{"compound": "Si", "system": "Mo interstitial defect", "method": "hybrid DFT (HSE06)", "distance from the Mo atom to its nearest neighbour, Si (charge +1) [Å]": 2.40, "distance from the Mo atom to its nearest neighbour, Si (charge 0) [Å]": 2.40}